According to HSE06 hybrid DFT, substitutional hydrogen on an oxygen site (H_O) in amorphous InGaZnO$_4$ (mean over 7 sites with 1 In + 1 Ga + 1 Zn around the site) (remark: a learned potential made the glass; not checked against measurements; leaves out levels buried in the valence band; some of its traps are shallow in r2SCAN, and may ionise in a larger cell) has an E$_{KS}$ − E$_{CBM}$ for the filled defect level, q = -1 of -0.86 eV.